First-principles data

crystal, symmetry, case, method, remark, result
monoclinic Hf2TiCu4Si4, C2/m, "neutral vacant Si site (Va_Si) (next to 6 Cu, 2 Hf and 1 Ti), 33-site supercell, all Δμ = 0 relative to the elemental phases", r2SCAN+SOC, doubtful: it includes the strain energy of another functional's geometry, formation enthalpy 2.0 eV
cubic MgCu4Sn, F-43m, -, r2SCAN+rVV10, -, average DOS within approximately ±0.4 eV of the Fermi level 0.195 states/eV per atom
trigonal Ta2CN, P-3m1, -, r2SCAN, -, unit-cell parameter a 3.012 Å; length of lattice vector c 11.47 Å
Rh4Cu, R-3m, "(10-11) surface, 4.6 Å film", HSE06, -, E_vac − EF 4.9 eV